| Formula | Symmetry | Functional | Density of electronic states at εF [per eV per atom] |
|---|---|---|---|
| LaRh2Al3 | Cmcm | DFT-r2SCAN | 0.45 |
| La2SiTe | R-3m, no. 166 | r2SCAN+rVV10 | 0.10 |
| AuInPdPt | F-43m, no. 216 | DFT-r2SCAN | 0.37 |
| CaGe2RhZn | I-4m2, no. 119 | DFT-r2SCAN | 0.51 |
| CaCuS3Sr | Cmcm, no. 63 | DFT-r2SCAN | 0.38 |
| IrMg3Pd2Y3 | P-62m, no. 189 | DFT-r2SCAN | 0.60 |
| Au2Ca3Ge4 | C2/m, no. 12 | DFT-r2SCAN | 0.40 |
| Hf2PdAl2 | P4/mbm | DFT-r2SCAN | 0.35 |
| Pd5PtSn4 | Immm, no. 71 | DFT-r2SCAN | 0.27 |
| Ba7SSe5 | Cmcm, no. 63 | r2SCAN+rVV10 | 0.28 |
| HfPd9Bi2 | P4/mmm | DFT-r2SCAN | 0.63 |
| AlInScY | F-43m, no. 216 | DFT-r2SCAN | 0.45 |
| Pt5Y3 | Cmmm, no. 65 | DFT-r2SCAN | 0.31 |
| diplatinum silicide (Pt2Si) | P-62m, no. 189 | DFT-r2SCAN | 0.18 |
| Pt4Si4Sr | I422, no. 97 | DFT-r2SCAN | 0.14 |
| AlCa2Zn | Fm-3m, no. 225 | DFT-r2SCAN | 0.53 |
| LiPa5Se8 | I-4 | DFT-r2SCAN | 0.50 |
| TiVZn2 | P4/mmm, no. 123 | DFT-r2SCAN | 0.62 |
| CuSiTi | Pnma, no. 62 | DFT-r2SCAN | 0.56 |
| K2TlTeS | P21/m | r2SCAN+rVV10 | 0.12 |
| Sr8MgIn2 | Immm | DFT-r2SCAN | 0.49 |
| Ni5Ti6V | P2/m, no. 10 | DFT-r2SCAN | 0.81 |
| Mg2Pd8Ti | C2/m, no. 12 | DFT-r2SCAN | 0.53 |
| Cs2O12UW3 | P2/m, no. 10 | r2SCAN+U | 0.072 |
| Bi2Mg8Sn | C2/m, no. 12 | DFT-r2SCAN | 0.38 |
| Cr4NbZr | F-43m, no. 216 | DFT-r2SCAN | 0.55 |
| AlRh3 | I4/mmm, no. 139 | DFT-r2SCAN | 0.66 |
| PSc4Se2Te | P2/m, no. 10 | DFT-r2SCAN | 0.49 |
| Se6Ta3Ti | P6322, no. 182 | DFT-r2SCAN | 0.15 |
| In2LaPd4Sr | P-6m2, no. 187 | DFT-r2SCAN | 0.46 |
| Sr2Pd4GeP3 | P-4m2 | DFT-r2SCAN | 0.54 |
| BaP2Sc2 | P-3m1, no. 164 | r2SCAN+rVV10 | 0.53 |